{"compound": "amorphous In-Ga-Zn-O (In:Ga:Zn = 2:1:1)", "system": "In atom (bonded to 5 O; 3.29 Å from the defect) at interstitial H (charge -1; as a hydroxyl; nearest metals In at 2.6 Å, Zn at 2.6 Å, In at 2.6 Å, In at 2.6 Å and Zn at 2.7 Å)", "method": "LAK on r²SCAN geometries", "remark": "such values missed their lab check, which had only other elements; a learned potential made the glass; it may ionize in a larger cell; metals trap two of the electrons, and in HSE06 such forms are almost never as stable as charge +1; the sign means little, as η is near 1", "C_Q(¹¹⁵In) [MHz]": -194}
{"compound": "surface reaction CCN_ads → CN_ads + C_ads at the Al/Sc-terminated (111) surface of Al3Sc", "method": "RPBE//rev-vdW-DF2", "ETS − EIS, with the adsorbed reactant as initial state [eV]": 1.70}
{"compound": "rutile SnO2", "space_group": "P42/mnm", "system": "Bi on Sn's site, charge -1, atom: Bi with 6 O at 2.22 to 2.27 Å, part of the defect", "method": "PBEsol ΔSCF on r²SCAN geometries", "remark": "such values missed their lab check, which had only other elements; the frozen core may make Bi's shifts too large; less sure, as charge may have moved towards the hole", "Bi 4f core-level binding energy shift relative to substitutional Bi on the Sn site in charge state +1 [eV]": -2.04}
{"compound": "amorphous In-Ga-Zn-O (In:Ga:Zn = 1:1:4)", "system": "O atom (bonded to 1 In and 3 Zn; 3.21 Å from the defect) at interstitial H (charge -1; as H on metal; nearest metals Zn at 1.7 Å, Zn at 1.8 Å, Zn at 2.4 Å, Zn at 2.6 Å and Zn at 2.6 Å)", "method": "DFT-r2SCAN", "remark": "such values missed their lab check; a learned potential made the glass; usually not the lowest form at this charge", "NQCC C_Q for ¹⁷O [MHz]": 2.58, "quadrupolar asymmetry": 0.83}